Calculations on diffusion of Mg along the Σ11 (113)[11̄0] symmetric tilt GB in fcc Ir with DFT-r2SCAN (remark: this method missed its lab check) yield an Em of the Mg–vacancy complex on Ir sites, ∥ [11̄0] of 1.87 eV and an Em of the Mg–vacancy complex on Ir sites, ∥ [332̄] of 2.83 eV.